Computed values

Crystal & Space group & Case & Theory & Remark & Result \\
\hline
CrTaTi4B4 & P3m1, No. 156 & - & HSE06 & doubtful & volume per atom 13.6 Å³ per atom \\
IrLaMgGe2 & I-4m2, No. 119 & +1.2% [001] uniaxial strain & LDA & - & electronic density of states near the Fermi level (within about 0.2 eV) 0.493 states/eV per atom \\